{"compound": "AgY2NaSe4", "space_group": "P2/m", "method": "r2SCAN+rVV10", "total (electronic + ionic) dielectric constant": 18}
{"compound": "BeCaI4", "space_group": "I41/a", "method": "r2SCAN+rVV10", "formation enthalpy [eV atom⁻¹]": -1.1}
{"compound": "lithium potassium molybdate", "space_group": "P1", "method": "r²SCAN", "formation enthalpy [eV atom⁻¹]": -2.2}
{"compound": "antimony trifluoride", "space_group": "C2/c", "measured": "SbF3 (Ama2): density = 4.38 g/cm³ (288 to 298 K)", "method": "HSE06+D3", "calculated smallest direct gap [eV]": 5.72, "D_calc [g/cm³]": 4.05, "energy above the convex hull of competing phases [meV/atom]": 34}